Within DFT (r2SCAN), tetragonal Ti₂MoGe (space group P4/mmm) is found to have a mean imaginary part of the interband dielectric function from 800 to 2500 nm of 31.